Simulation summary

When neutral v_Ge (site 1 of 2) in CGeSi2 (P3m1) (32-atom host supercell, chemical potentials taken from the elemental phases) is calculated with PET-OMat-S (machine-learned potential), the E_f is -1.60 eV.
When neutral v_Ti in C2TaTi (R-3m) (28-atom host supercell, chemical potentials taken from the elemental phases) is calculated with PBE (remark: doubtful: it includes the strain energy of another functional's geometry), the E_f is 6.29 eV.
When neutral Ga_Al in AlGaNP (Pmm2) (32-atom host supercell, chemical potentials taken from the elemental phases) is calculated with PBEsol, the E_f is 0.99 eV.
When neutral Ge_i in GeSn (P-3m1) (in the germanium-rich limit, using a cell of 36 atoms) is calculated with r²SCAN (remark: doubtful: it includes the strain energy of another functional's geometry), the E_f is 1.39 eV.
When neutral v_Ti (site 1 of 2) in C5Si3Ti2 (R3m) (40-atom host supercell, chemical potentials taken from the elemental phases) is calculated with SevenNet-l3i5+D3(BJ) (machine-learned potential), the E_f is 6.12 eV.
We ran r²SCAN on neutral v_O in AuKNa2O2 (Pnnm) (24-atom host supercell, chemical potentials taken from the elemental phases) (remark: doubtful: it includes the strain energy of another functional's geometry) and found that its E_f is 3.65 eV.
We ran PBE on a neutral Sc vacancy in ScCu2AlO4 (P-3m1) (32-atom cell, from the pure elements) and found that its E_f is 10.24 eV.
When neutral v_Mn in cubic F6MnZr (Fm-3m) (32-atom host supercell, chemical potentials taken from the elemental phases) is calculated with PBEsol, the E_f is 5.22 eV.
When neutral v_Al in AlAs2In2P (Cm) (30-atom host supercell, chemical potentials taken from the elemental phases) is calculated with PBE+D3(BJ) (remark: doubtful: it includes the strain energy of another functional's geometry), the E_f is 3.81 eV.
We ran RPBE on neutral H_i in hcp Rh (36-atom host supercell, chemical potentials taken from the elemental phases) (remark: doubtful: it includes the strain energy of another functional's geometry) and found that its E_f is 0.39 eV.
When neutral v_Si (site 1 of 3) in Lu2NbO16Si4Ta (P-4m2) (24-atom host supercell, chemical potentials taken from the elemental phases) is calculated with AM05 (remark: doubtful: it includes the strain energy of another functional's geometry), the E_f is 10.50 eV.
We ran SevenNet-l3i5 (machine-learned potential) on neutral v_O (next to 3 Ga and 1 Sc) in GaInO6Sc2 (P-3m1) (30-atom host supercell, chemical potentials taken from the elemental phases) and found that its E_f is 3.43 eV.